According to PBEsol, the Fe-Co-Ni compound Fe₃CoNi in Fmm2, orthorhombic (-1.2% biaxial strain in the (100) plane) has a spin polarisation near the Fermi level of -40.23 %, a largest spin moment on one atom of 2.540 μB, an energy relative to the unstrained cell of 1.264 meV/atom and a mean in-plane stress, positive in tension of -1.339 GPa.